Calculated properties

Within DFT (r2SCAN), ZrV2Se4 (space group Cm) is found to have an electron density of states mass of 1.7 m_e, an effective density of conduction states at 300 K of 5.4e+19 per cm³, a distance to the next conduction band of its spin of 0.57 eV, a hole mass of 3.0 m_e, a hole density of states mass of 4.1 m_e and an effective density of valence states at 300 K of 2.1e+20 per cm³.
Within DFT (r2SCAN), Na$_{3}$Er$_{3}$ZrS$_{8}$ (space group R$\bar{3}$m) is found to have an electron density of states mass of 0.86 m_e, an effective density of conduction states at 300 K of 2e+19 per cm³, a distance to the next conduction band of 0.07 eV, a hole mass of 0.88 m_e, a hole density of states mass of 2.1 m_e and an effective density of valence states at 300 K of 7.7e+19 per cm³.